Simulation summary

tetragonal Pt₅Au (P4/mmm, No. 123) | r²SCAN | a 2.810 Å | c 11.89 Å | D_calc 20.75 g/cm3 | mean nearest-neighbour distance 2.778 Å | separation of the closest pair of atoms 2.769 Å
orthorhombic SrAl (Cmcm, No. 63) | r²SCAN | mean density of states in a window of roughly ±0.4 eV centred on E_F 0.702 states/eV per atom